Computed values

ZnBeGe2As4 [I-42m]
functional: DFT (r2SCAN)
rms displacement at 298 K (Be, c): 0.095 Å
rms displacement at 298 K (Be, perpendicular to c): 0.095 Å
rms displacement at 298 K (Zn, c): 0.099 Å
rms displacement at 298 K (Zn, perpendicular to c): 0.096 Å
rms displacement at 298 K (Ge, c): 0.084 Å
rms displacement at 298 K (Ge, perpendicular to c): 0.082 Å

NbCrCa2O6 [P21/c]
functional: r2SCAN+U and HSE06
static permittivity: 22

Ti3SrBa2O9 [Cmm2], p-type carriers
functional: HSE06 with spin–orbit coupling
Seebeck coefficient at 600 K (doping 1e+18 per cm³): 715 μV/K
Seebeck coefficient at 600 K (doping 1e+19 per cm³): 517 μV/K
Seebeck coefficient at 600 K (doping 1e+20 per cm³): 320 μV/K
Seebeck coefficient at 600 K (doping 1e+21 per cm³): 140 μV/K

SrGe6N8 [Imm2]
functional: DFT (r2SCAN)
remark: signs depend on the cell's orientation
Pockels coefficient (r23): -2.49 pm/V
Pockels coefficient (r13): -2.42 pm/V
Pockels coefficient (r42): -1.27 pm/V
Pockels coefficient (r33): 0.35 pm/V
Pockels coefficient (r51): 0.10 pm/V

K2Ag2GeS4 [Fddd]
functional: DFT (r2SCAN)
static permittivity: 11

K3SbS4 [Cmc21]
functional: r2SCAN+rVV10
isochoric specific heat at 298 K: 0.507 J/(g K)

TiCa2O4 [I4/mmm], n-type conduction
functional: r2SCAN with spin–orbit coupling
Seebeck coefficient at 300 K (doping 1e+18 per cm³): -545 μV/K
Seebeck coefficient at 300 K (doping 1e+19 per cm³): -347 μV/K
Seebeck coefficient at 300 K (doping 1e+20 per cm³): -151 μV/K
Seebeck coefficient at 300 K (doping 1e+21 per cm³): -22 μV/K

SnMgEr [I4/mmm]
functional: DFT (r2SCAN)
resistivity rise at 300 K: 0.35 % per K
resistivity at 77 K: 4.2 μΩ cm
resistivity of 8nm wire along best of three axes at 300 K: 42 μΩ cm
current weighted mean free path at 300 K: 12 nm
Drude lifetime at 300 K: 19 fs
electronic thermal conductivity by Wiedemann Franz at 300 K: 30 W/(m K)